Computed values

TiO2 (P21/c), on the lattice of ZrO2
functional: PW91+U
effective mass of electrons: 1.51 m_e
experiment: unstrained TiO2 (anatase, I41/amd): electron mass = 1 m_e (approximate)

Ba3HfSn2O9 (P4/mmm)
functional: DFT (PBE)
effective mass of electrons: 0.23 m_e

ordered Al0.75In0.25N (Pm-3m), at 6 GPa
functional: DFT-LDA
effective mass of electrons: 0.36 m_e

ilmenite-type LiTaO3 (R-3)
functional: revTPSS
effective mass of electrons: 2.72 m_e

SrCaHf2O6 (I-42m)
functional: DFT (PBEsol)
effective mass of electrons: 0.83 m_e

GaSbCl3I3 (P3)
functional: r²SCAN+D3(BJ)
effective mass of electrons: 0.76 m_e

Ca2CdZnO4 (Pm)
functional: DFT-LDA
effective mass of electrons: 0.32 m_e

ScIn2GaN4 (Cmmm), +1.2% biaxial strain in the (001) plane
functional: DFT (PBE)
effective mass of electrons: 0.10 m_e